Calculated properties

With DFT-r2SCAN, we obtain for the 13 non-hydroxyl O atoms (those within 4 Å of the defect) at two interstitial H from a split H2 (charge 0; as one H on metal and a hydroxyl; the metals nearest to either H are Zn at 1.7 Å, In at 2.1 Å, Zn at 2.5 Å, Zn at 2.5 Å and In at 2.7 Å) in a-InGaZnO<sub>4</sub> (cooling rate 270 K/ps) (remark: not checked against measurements; a learned potential made the glass) an average initial-state O 1s core-level binding energy shift relative to the same atoms in the defect-free structure of 0.05 eV.

With HSE06 on r2SCAN geometries, we obtain for an In atom (bonded to 6 O at 2.12 to 2.23 Å) in amorphous In-Ga-Zn oxide (In:Ga:Zn = 1:2:1) (defect-free, quenched sample 5) (remark: such values missed their lab check, which had only other elements; a learned potential made the glass) a ¹¹⁵In NMR quadrupolar coupling parameter C_Q of 188 MHz.

Calculations on the reaction SH* → S* + H* (decomposition of an adsorbed fragment; the group's H moves to a surface P atom that is three or more bonds from its site, and its S atom bonds to a surface Ga atom that is two bonds from its site) at two bonded surface atoms (Ga-SH and P-H) on (110) surface of GaP, otherwise clean (1.25 nm² cell) with r2SCAN+rVV10 yield a dipole change Δp along the outward normal, adsorbed products vs. surface before the step of -0.06 e Å.

With r2SCAN ΔSCF on r2SCAN+rVV10 geometries, we obtain for an N atom (in NH; bonded to H, and to N of the surface; accepting an H bond from N) of reacted atomic N (turned into NH (with H from the slab, on N)) on β-Si<sub>3</sub>N<sub>4</sub>(0001) termination carrying 6.0 NH<sub>2</sub> + 6.0 NH per nm² (coverage 0.67 per nm²) (remark: not checked against measurements; other products may be lower; less sure, as electrons probably drifted into a level that the hole pulls down; about the mean of a spin-split line) a N 1s binding energy shift relative to N bonded to 3 H in gas-phase NH<sub>3</sub> of -2.97 eV and a N 1s BE shift due to final-state effects, referenced to N with 3 bonded H neighbors in NH<sub>3</sub> vapor of -3.06 eV.

Calculations on HF<sub>2</sub>⁻-induced Ge–Ge cleavage of Ge(GeH<sub>3</sub>)(OH)F-GeH<sub>3</sub> in water (cluster model for Ge) (3 further explicit waters, etchant at 1 mol/L, associative path) with LC-ωPBE-D3(BJ)/SMD//B3LYP-D4 (remark: this method missed its lab check; ωB97M-V's barriers for Ge and SiGe are far above those from measured etch rates) yield a Gibbs free energy barrier at 25 °C (largest rise from the reactants or any preceding minimum) of 145.4 kJ mol⁻¹ and a log10 k (Eyring, per bond, k in s⁻¹, 25 °C, 1 M etchant) of -12.7.

With RPBE//rev-vdW-DF2, we obtain for Co(acac)2 adsorbed on Si-terminated CoSi2(111) precovered with 8.1 H per nm² (1.49 nm² cell, acac: acetylacetonate) (remark: the same calculation in rev-vdW-DF2 missed its lab check on clean surfaces; the layer has a lower arrangement that the search missed) a binding energy to the surface (negative if bound) of 0.73 eV.

Calculations on an O atom (of a hydroxyl; neighbours Ga at 1.88 Å (which has 4 O), Zn at 2.02 Å (4 O); H at 0.980 Å; 0.98 Å from the defect) at interstitial H (charge +1; as a hydroxyl; nearest metals Ga at 2.4 Å, Zn at 2.4 Å, Ga at 2.6 Å, Ga at 3.1 Å and Ga at 3.3 Å) in Ga-Zn-O in the amorphous phase (Ga:Zn at. ratio 2:1) with r2SCAN with half a core hole (remark: such values missed their lab check; a learned potential made the glass) yield an O K-edge XAS onset shift vs. the same atom in the defect-free structure of 2.20 eV and an E<sub>centroid</sub>(with defect) − E<sub>centroid</sub>(without defect) for the same atom's O K-edge absorption of 1.36 eV.

Calculations on an Ir-for-Zr substitution in monoclinic zirconium oxide (space group P2<sub>1</sub>/c, no. 14) (net spin 0 μB at charge -1 and 1 μB at charge -2) with DD-r2SCAN (remark: a lower electronic state was found; one charge is never the lowest (negative U); such values missed their lab check) yield an E(q = -1, R<sub>eq</sub> of q = -2) − E(q = -1, R<sub>eq</sub> of q = -1) of 3.20 eV.

Calculations on C on Si's site next to a vacancy of O in α-quartz SiO2 (space group P3221) (net spin 0 μB at charge 0 and 1 μB at charge -1, in a metastable form at charge 0) with HSE06 + one-dimensional multiphonon theory (remark: it has rearranged away from the named sites; such values missed their lab check badly, and real capture can be far faster) yield a direct multiphonon-emission cross section for conduction-band electron capture at room temperature, q = 0 of 1.1e-18 cm², a direct multiphonon-emission cross section for conduction-band electron capture at 150 K, q = 0 of 7.5e-19 cm², a direct multiphonon-emission cross section for conduction-band electron capture at 450 K, q = 0 of 1.7e-18 cm², an electron trapping coefficient at room temperature via direct multiphonon emission, trap charge state 0 prior to capture of 1.9e-11 cm³/s and an E<sub>a</sub> of the electron capture cross section around 300 K, defect initially in charge state 0 of 0.02 eV.

With LAK on r2SCAN geometries, we obtain for a Ga atom (bonded to 5 O; 3.65 Å from the defect) at an O vacancy (charge +2; the missing O was bonded to 2 In and 2 Zn; nearest metals Zn at 2.2 Å, In at 2.2 Å, Zn at 2.6 Å, In at 2.6 Å and Ga at 3.3 Å) in amorphous oxide with a metal composition of In:Ga:Zn = 5:1:6 (remark: such values missed their lab check; a learned potential made the glass) a quadrupole interaction constant C_Q of the ⁷¹Ga nucleus of 18.4 MHz.

Calculations on an ordered monolayer of the phosphonic acid C18H39O3P (R-PO(OH)2 → RPO3H* + H*, R = octadecyl, H* on a surface anion) on bare GeO<sub>2</sub>(110) in the rutile structure (3.74 molecules per nm², 2 per cell) with rev-vdW-DF2 (remark: not checked against measurements; sensitive to the slab's thickness; protons moved, so the layer isn't quite the equation's product) yield an energy of reaction per attached molecule starting from the unfunctionalised substrate and the gas (negative if downhill) of -4.02 eV and a SAM formation energy per area vs the unfunctionalized surface and gas-phase precursor (favorable when negative) of -15.0 eV/nm².

With DFT-HSE06, we obtain for Ca on Ga's site next to Ge on Ga's site in wurtzite GaN (space group P63mc) (in its lowest form at each charge) (remark: not checked against measurements) a minimum eigenvalue of the elastic dipole tensor P(q = +1), electron chemical potential at the VBM (positive for a defect that expands the host) of 9.4 eV, a P<sub>2</sub> (principal elastic dipole components ordered P<sub>1</sub> ≤ P<sub>2</sub> ≤ P<sub>3</sub>, positive = expansive), q = +1, E<sub>F</sub> = E<sub>VBM</sub> of 14.2 eV and a maximum eigenvalue of the elastic dipole tensor P<sub>ij</sub> for q = +1 and E<sub>F</sub> = E<sub>VBM</sub> (positive = expansive) of 14.5 eV.

With r2SCAN on HSE06 geometries, we obtain for a Zn-for-In substitution complexed with an Al-for-In substitution in cubic indium sesquioxide (charge 0, spin 1/2, on the In site with 6 O at a mean 2.18 Å and the In site with 6 O at a mean 2.19 Å, about C1 symmetry, nucleus: In with 6 O at 2.11 to 2.28 Å, 4.69 Å from the atom with the most spin) (remark: a lower, rearranged state exists) a C<sub>Q</sub>(¹¹⁵In) of -155 MHz and a ∫(ρ↑ − ρ↓) dV over the atom's Voronoi cell of 0.001 electrons.

Calculations on the vapor-phase ligand metathesis of Si(CH<sub>3</sub>)<sub>3</sub>(OCH<sub>3</sub>) with Al(CH<sub>3</sub>)<sub>3</sub> giving Si(CH<sub>3</sub>)<sub>4</sub> and Al(CH<sub>3</sub>O)(CH<sub>3</sub>)<sub>2</sub> with ωB97X-D3(BJ) yield a ΔS<sub>r</sub>(T = 298 K, P = 1 bar) of -17.9 J/(mol K) and a ΔZPE of reaction of 4.1 kJ mol⁻¹.

Calculations on an Y-for-Bi substitution in rhombohedral bismuth triselenide (with the pure elements as reservoirs) with DFT-HSE06 (remark: a hybrid suits this metal reservoir poorly; not checked against measurements) yield an E<sub>form</sub> (E<sub>F</sub> at midgap) of -4.34 eV, a defect charge state q (E<sub>F</sub> at midgap) of 0.00 e and a defect formation energy ΔH<sub>D</sub>,q (q = 0, E<sub>F</sub> = E<sub>V</sub>) of -4.34 eV.

With DD-PBE0 on HSE06 geometries, we obtain for Ba on Hf's site next to S on O's site in monoclinic HfO2 (space group P21/c) (charge +1, spin 1/2, on the O site with 3 Hf at a mean 2.08 Å, about C1 symmetry, nucleus: O with 1 S at 1.66 Å, 2 Hf at 2.19 to 2.27 Å and 1 Ba at 2.59 Å, 1.66 Å from the atom with the most spin) (remark: this charge is never the stable one) an isotropic ¹⁷O hyperfine constant A<sub>iso</sub> of -21.7 MHz, an anisotropic ¹⁷O hyperfine coupling constant b (A∥ = a + 2b) of -21.3 MHz, an oxygen-17 quadrupole coupling constant (QCC) of -7.83 MHz and a ∫(ρ↑ − ρ↓) dV over the atom's Voronoi cell of 0.119 electrons.

With HISS, we obtain for a near-interface In_Al defect in a-Al<sub>2</sub>O<sub>3</sub>/In<sub>2</sub>O<sub>3</sub>(001) (bixbyite) (5.7 Å into the amorphous Al2O3 from interface 1, at a site bonded to 6 O) (remark: one site in one model; shallow levels aren't counted) an energetically favored defect charge across the full bandgap of bixbyite In<sub>2</sub>O<sub>3</sub> of 0.00 e.

Calculations on HfO<sub>2</sub> (polar orthorhombic, No. 29) doped with Mg and Ta on 3.12% and 6.25% of the cation sites respectively (stress-free, one quasi-random Hf29Ta2MgO64 cell, lowest unconstrained path found for polarization reversal in 32 formula units) with r2SCAN+rVV10 yield a volume per cation site (TS) of 32.65 Å^3 and a calculated band gap (at the transition state) of 4.27 eV.

With rev-vdW-DF2//r2SCAN+rVV10, we obtain for the reaction O(surface) + 2 HBr(g) → 2 Br(surface) + H2O(g) on tetragonal SrTiO<sub>3</sub>(001) with SrO termination, initially bare, after exchange of 5.0 O/nm², each for 2 Br (1.21 nm² cell) (remark: not checked against measurements; a rebuilt layer, which a real surface needn't reach) a cumulative average reaction energy up to this coverage, starting from zero of -2.26 eV and an avg. reaction energy, initial coverage 2.5 nm⁻², final coverage as stated of -1.54 eV.

With B2GP-PLYP-D3(BJ)//ωB97X-D3(BJ), we obtain for gaseous Sb(SiMe3)Cl2 (name: dichloro(trimethylsilyl)antimony) (remark: not checked against measurements) a vertical ionization potential of 8.50 eV, an adiabatic ionization energy (AIE) of 8.03 eV, an EA_v of 0.28 eV, an EA_adiab of 1.73 eV and a vertical detachment energy of the anion of 3.40 eV.

With DFT-r2SCAN, we obtain for a Zn atom (bonded to 5 O; 3.87 Å from the defect) at an O vacancy holding one H (charge +1; as H on metal; the missing O was bonded to 4 Zn; nearest metals Zn at 1.8 Å, Zn at 1.8 Å, Zn at 2.0 Å, Zn at 2.4 Å and Zn at 3.1 Å) in In-Zn-O in the amorphous phase (In:Zn at. ratio 1:2) (remark: not checked against measurements; a learned potential made the glass; without the cell's charged background, about 0.2 eV higher per unit of positive charge; with the core hole its sign may differ) a Zn 1s XPS binding energy shift (initial-state approximation) referenced to the mean of all Zn sites in the defect-free film of 0.28 eV and an initial-state contribution to the Zn 1s binding energy shift, referenced to the same atom with no defect present of 0.20 eV.

Calculations on the band of the Si-H stretch of SiH bonded to three Si (one mode per cell) at the reacting site after the step N-H* + Hf(NEtMe)4 → N-Hf(NEtMe)3* + HNEtMe on Si(100)-(2×1) surface made up of H–Si–Si–NH<sub>2</sub> dimers with all NH<sub>2</sub> groups on one side of the row (1.2 nm² cell) with r2SCAN+rVV10 (remark: the product may have lower forms) yield a harmonic normal-mode frequency of 2181 cm-1, a Morse-corrected vibrational frequency of 2103 cm-1 and an ω<sub>harm</sub> (D in place of H) of 1568 cm-1.

With binary-encounter-Bethe (BEB) theory on G0W0 levels//ωB97X-D3(BJ), we obtain for gaseous Ta(OH)2 (name: dihydroxotantalum) (remark: not checked against measurements; a ground state's spin is unsure) a peak total electron-impact ionisation cross-section of 10.5 Å² and an electron impact energy at maximum σ<sub>ion</sub> of 68 eV.

Calculations on a surface O atom (bonded to 3 La, and to In of the adsorbate; 0.8 Å below the adsorbate-free surface's top heavy atom) beside the adsorbed product of the step O-H* + InMe3 → O-InMe2* + CH4 on hydroxylated (0001) surface of hexagonal La<sub>2</sub>O<sub>3</sub> with 10.0 OH groups per nm² (coverage 0.83 per nm²) with PBEsol ΔSCF on r2SCAN+rVV10 geometries (remark: its lab check passed, but had no case like this; one of several forms of this termination; the surface is metastable, as it has a lower form; the product may have lower forms; a little less sure, as it converged slowly) yield an E<sub>B</sub>(O 1s) (adsorbate-free surface E<sub>vac</sub> = 0, calibrated to one experimental line) of 532.84 eV.